DFT results

When hexagonal Ca2HfIr3 [#194] is calculated with LAK, the density of states within about 0.4 eV of the Fermi level is 0.617 states/eV per atom.